crystal  symmetry  method  result
Ge(NH2)2F2  C2/m  r2SCAN+rVV10  electron effective mass along [010] 0.30 m0; effective electron mass at 11° to the [101] direction 0.47 m0; conduction-band effective mass at 23° from the c axis 0.58 m0
orthorhombic Pb3O2(SO4)  Cmcm  r2SCAN+rVV10  electron effective mass me* along the a direction 0.58 m0; electron effective mass me* along the c direction 0.77 m0; electron effective mass along [010] 1.8 m0
KLi6UO6  R-3m  r2SCAN+U  electron effective mass in the ab plane 3.8 m0; electron effective mass me* along the c direction 12 m0
triclinic C26H24Br2CoN4O8  P-1  r2SCAN+rVV10  effective electron mass at 3° to the a direction 3.1 m0; effective mass of electrons (10° from the normal to the a–c plane) 25 m0
tetragonal La2MgN2Cl2  I4/mmm  DFT-r2SCAN  electron effective mass in the ab plane 2.2 m0; electron effective mass me* along the c direction 0.30 m0
triclinic Pr3CBr5  P-1  r2SCAN+rVV10  effective electron mass at 6° to the a direction 0.92 m0; me* at 14° from b 3.7 m0; electron m* at 9° relative to the a–b plane normal 16 m0
monoclinic FeTh2S5  C2/c  DFT-r2SCAN  electron effective mass along [010] 5.4 m0; electron effective mass along [10−1] 11 m0; electron m* at 25° relative to the a–b plane normal 18 m0
monoclinic C8H8Cl2N2  P21/c  r2SCAN+rVV10  electron effective mass along [010] 4.5 m0; effective electron mass at 22° to the [101] direction 4.7 m0; effective electron mass at 16° to the [10−1] direction 41 m0
tetragonal SrCr2O7  P42/nmc  DFT-r2SCAN  electron effective mass in the ab plane 11 m0; electron effective mass me* along the c direction 11 m0
monoclinic K2ThGe2O6  C2/m  DFT-r2SCAN  electron m* at 5° relative to the a–b plane normal 3.5 m0; electron mass transverse to that direction 0.97 m0
Ba6Co11Ga2O26  P-3m1  r2SCAN+U  electron effective mass in the ab plane 6.0 m0
triclinic Ca8Fe5Al3O20  P1  r2SCAN+U  electron m* at 15° relative to the a–b plane normal 47 m0
Sb6O5F8  P1  r2SCAN+rVV10  effective electron mass at 2° to the a direction 0.95 m0; electron m* at 13° relative to the a–b plane normal 4.7 m0; effective mass of electrons (6° from the normal to the a–c plane) 16 m0
InAsS3  Pnma  r2SCAN+rVV10  electron effective mass along [010] 0.18 m0; electron effective mass me* along the c direction 1.7 m0; electron effective mass me* along the a direction 2.4 m0
monoclinic C10H12CuN2O8S2  P21/c  r2SCAN+rVV10  conduction-band effective mass at 2° from the c axis 9.6 m0
Na2FeSnS4  I-4  r2SCAN+rVV10  electron effective mass in the ab plane 6.1 m0; electron effective mass me* along the c direction 5.3 m0
triclinic C12H11ClN4O  P-1  r2SCAN+rVV10  conduction-band effective mass at 2° from the c axis 5.1 m0; me* at 22° from b 29 m0
tetragonal LiPbSb  P4/nmm  r2SCAN+rVV10  electron effective mass in the ab plane 0.41 m0; electron effective mass me* along the c direction 0.080 m0
trigonal SrGe4O9  P321  DFT-r2SCAN  electron effective mass in the ab plane 0.40 m0; electron effective mass me* along the c direction 0.37 m0
monoclinic AgFeMo2O8  C2/c  r2SCAN+U  electron effective mass me* along the a direction 1.8 m0; electron effective mass along [010] 5.5 m0
tetragonal MgNi2O4  I41/a  r2SCAN+U  electron effective mass in the ab plane 1.5 m0; electron effective mass me* along the c direction 2.5 m0
monoclinic Na2Pb3USe6  C2/m  r2SCAN+rVV10  electron effective mass along [010] 7.5 m0; effective electron mass at 16° to the [101] direction 13 m0; effective electron mass at 15° to the [10−1] direction 28 m0
C15H15F2NO3  P-1  r2SCAN+rVV10  effective electron mass at 9° to the [1−10] direction 3.1 m0; effective electron mass at 14° to the [110] direction 30 m0
C34H32CoN6O6  P-1  r2SCAN+rVV10  electron effective mass me* along the a direction 2.0 m0; effective electron mass at 10° to the [111] direction 18 m0
orthorhombic InB4O7  Pmn21  DFT-r2SCAN  electron effective mass along [010] 5.1 m0; electron effective mass me* along the a direction 6.5 m0; electron effective mass me* along the c direction 14 m0
monoclinic KCuHgS2  P2/c  r2SCAN+rVV10  effective electron mass at 4° to the a direction 0.37 m0; electron m* at 4° relative to the a–b plane normal 0.47 m0; electron effective mass along [010] 1.1 m0
CdP4O11  P-1  DFT-r2SCAN  effective electron mass at 7° to the [110] direction 0.55 m0; electron m* at 18° relative to the a–b plane normal 0.56 m0; effective electron mass at 17° to the [1−10] direction 0.57 m0
triclinic MnVO(PO4)  P-1  r2SCAN+U  electron m* at 18° relative to the a–b plane normal 8.4 m0; effective electron mass at 19° to the [110] direction 9.2 m0
rhombohedral YAgS2  R-3m  r2SCAN+rVV10  electron effective mass in the ab plane 0.61 m0; electron effective mass me* along the c direction 0.56 m0
triclinic C7H17NO7S  P-1  r2SCAN+rVV10  effective electron mass at 14° to the [1−1−1] direction 0.77 m0; effective electron mass at 9° to the [11−1] direction 0.94 m0; effective electron mass at 23° to the [101] direction 1.9 m0
triclinic CaRuO4  P-1  DFT-r2SCAN  conduction-band effective mass at 34° from the c axis 8.5 m0; effective mass of electrons (21° from the normal to the a–c plane) 31 m0
rhombohedral PdPt3S8  R-3m  r2SCAN+rVV10  electron effective mass in the ab plane 0.40 m0; electron effective mass me* along the c direction 0.43 m0